Simulation summary

SrCoSO [Cmcm, No. 63] | PBE (remark: not the ground state) | ΔH_f: -1.45 eV atom⁻¹